| formula | space group | case | functional | remark | result |
|---|---|---|---|---|---|
| orthorhombic CaVO3 | Pnma, #62 | - | r2SCAN | the magnetic order is undecided | net magnetic moment μ 0.20 μB/atom |
| cubic HfMn intermetallic | Fd-3m, #227 | - | r2SCAN | the magnetic order is undecided | net magnetic moment μ 0.01 μB/atom |
| monoclinic zinc zirconium niobium oxide (ZnZrNb2O8) | P2, #3 | - | HSE06 | - | atomic volume 11.6 Å3/atom |
| orthorhombic HoFeCo intermetallic | Imma, #74 | (001) facet | r2SCAN | - | E_surf 1.82 J m-2 |